First-principles data

Calculations on hole carriers in WMoS4 (space group P-6m2, #187) with r2SCAN with spin–orbit coupling (remark: The undoped crystal's own electrons and holes change the coefficient by 10 μV/K or more up to 10¹⁸ per cm³ at 900 K, and the second set's often at heavier doping and lower temperature too. Those values hang on the gap, and on giving electrons and holes the same relaxation time. r2SCAN usually makes a gap too narrow. HSE06 gives these bands a gap of 1.34 eV) yield a Seebeck coefficient (1e+18 cm⁻³ doping, 600 K) of 539 uV/K, a Seebeck coefficient (1e+19 cm⁻³ doping, 600 K) of 342 uV/K, a Seebeck coefficient (1e+20 cm⁻³ doping, 600 K) of 156 uV/K and a Seebeck coefficient (1e+21 cm⁻³ doping, 600 K) of 63 uV/K.

With r2SCAN with spin–orbit coupling, we obtain for n-type carriers in Sr4SbPO (space group I4mm, #107) a Seebeck coefficient (1e+18 cm⁻³ doping, 600 K) of -450 uV/K, a Seebeck coefficient (1e+19 cm⁻³ doping, 600 K) of -257 uV/K and a Seebeck coefficient (1e+20 cm⁻³ doping, 600 K) of -100 uV/K.

Calculations on holes in LaTiNbO6 (space group C2) with HSE06 with spin–orbit coupling yield a Seebeck coefficient (1e+18 cm⁻³ doping, 600 K) of 790 uV/K, a Seebeck coefficient (1e+19 cm⁻³ doping, 600 K) of 592 uV/K, a Seebeck coefficient (1e+20 cm⁻³ doping, 600 K) of 395 uV/K and a Seebeck coefficient (1e+21 cm⁻³ doping, 600 K) of 207 uV/K.

With r2SCAN with spin–orbit coupling, we obtain for n-type carriers in grossite monocalcium dialuminate a Seebeck coefficient (1e+18 cm⁻³ doping, 600 K) of -483 uV/K, a Seebeck coefficient (1e+19 cm⁻³ doping, 600 K) of -288 uV/K and a Seebeck coefficient (1e+20 cm⁻³ doping, 600 K) of -116 uV/K.